crystal & space group & case & functional & average volume per atom [A^3/atom] \\
\hline
La2Ni4InSi3 & P-4m2 & uniaxial strain ε = -1.5% along [100] & GGA-PBEsol & 17 \\